Computed values

Q: What does r2SCAN meta-GGA give for a free-standing 3.07 nm thick (111) film of Al3Sc (Pm-3m) (13 atomic layers, with 3.5 F atoms/nm² adsorbed in an ordered layer on the top face) (remark: not checked against measurements)?
A: The energy of adsorption per fluorine atom from 1/2 F₂, negative when bound, neglecting zero-point vibrations is -4.62 eV.